Calculated properties

Calculations on Ti3Pt2C2 in P-3m1 with r2SCAN meta-GGA yield a net magnetic moment μ of 0.00 μB per atom.

With HSE06 hybrid DFT, we obtain for Rb2KBiO3 in P2_13 a net magnetic moment μ of 0.00 μB per atom.

With r²SCAN+rVV10, we obtain for LiInTe2 in P-4m2 a net magnetic moment μ of 0.00 μB per atom.

With r²SCAN+D4, we obtain for Bi4O7 in P-1 a net magnetic moment μ of 0.00 μB per atom.

Calculations on Na2Sc6S9 in P-31m with r2SCAN meta-GGA yield a net magnetic moment μ of 0.00 μB per atom.

Calculations on famatinite-type InGa3N4 with r²SCAN+rVV10 yield a net magnetic moment μ of 0.00 μB per atom.

Calculations on CeZnV2O8 in C2/m with HSE06 hybrid DFT yield a net magnetic moment μ of 0.00 μB per atom.

Calculations on MnSc2Se2S2 in Cm with r2SCAN meta-GGA yield a net magnetic moment μ of 0.00 μB per atom.

With DFT (PBEsol), we obtain for Pd3As2Se4 in Pbca a net magnetic moment μ of 0.00 μB per atom.

With r2SCAN meta-GGA, we obtain for Lu4Te5 in I4/m a net magnetic moment μ of 0.00 μB per atom.

With r²SCAN+rVV10, we obtain for BaTiSe3 in Pnma a net magnetic moment μ of 0.00 μB per atom.

With r2SCAN meta-GGA, we obtain for Lu2Co2O7 in Fd-3m a net magnetic moment μ of 0.00 μB per atom.